DFT results

FePd [R-3m] was studied in PET-OMat-S (machine-learned potential), where its enthalpy of formation equals 0.0 eV atom⁻¹.
AgCu2Ge [Pm] was studied in r2SCAN, where its enthalpy of formation equals 0.1 eV atom⁻¹.
Ga2TeS [#123] was studied in PW91 (remark: doubtful: it includes the strain energy of another functional's geometry), where its enthalpy of formation equals -0.3 eV atom⁻¹.
GeSn3O8 [#47] was studied in MACE-MPA-0 (machine-learned potential), where its enthalpy of formation equals -1.8 eV atom⁻¹.
Within RPBE, PtHfSe4 [#10] (remark: doubtful: it includes the strain energy of another functional's geometry) is found to have an enthalpy of formation of -0.7 eV atom⁻¹.
Within LDA, NiLi6Cl8 [#225] is found to have an enthalpy of formation of -1.8 eV atom⁻¹.
Within PBEsol, an atomically thin sheet of MoSnS2Se2 is found to have an enthalpy of formation of -0.4 eV atom⁻¹.
W2Mo2STe7 [Cm] was studied in PBE (remark: doubtful: it includes the strain energy of another functional's geometry), where its enthalpy of formation equals -0.2 eV atom⁻¹.
Within MACE-MPA-0 (machine-learned potential), ScTiBi2O6 [#38] (remark: doubtful: it relaxed to a cell whose proportions differ from the given one's by over 8%) is found to have an enthalpy of formation of -2.3 eV atom⁻¹.
Within LDA, SnZrPb2O6 [#225] is found to have an enthalpy of formation of -2.3 eV atom⁻¹.
Within PET-OMat-S (machine-learned potential), an atomically thin sheet of BiSbS3 is found to have an enthalpy of formation of -0.3 eV atom⁻¹.
Within PBE, TiHf2N3 [#164] is found to have an enthalpy of formation of -1.7 eV atom⁻¹.